First-principles data

DFT (r2SCAN) predicts that ordered Sr1.5Ca0.5Pt (space group C2/m) has a bulk modulus K of 28 GPa.